Simulation summary

| formula | symmetry | system | method | remark | result |
|---|---|---|---|---|---|
| ordered YAl₀.₅Ga₀.₅O₃ | #148 | - | revPBE | doubtful: it includes the strain energy of another functional's geometry | ΔE_mix vs. R3̄c YAlO₃ and R3̄c YGaO₃ 3.158 meV atom⁻¹ |
| MgPbSeTe | R3m | neutral Se vacancy, 28-atom cell | PBE0 | - | computed widest band gap in the vicinity of the Fermi level 2.049 eV; computed occupied-unoccupied gap 2.049 eV |
| ordered In₀.₂₅Ga₀.₂₅Al₀.₅N | #6 | substitutional mercury impurity at the gallium site, sublattice concentration 1/4 | GGA-PBE | - | net spin magnetic moment per cell 0.926 μ_B; maximum atom-resolved spin moment 0.158 μ_B |
| MnVB₂ | #38 | - | r²SCAN | - | magnetic moment per atom 0.5 Bohr magnetons per atom |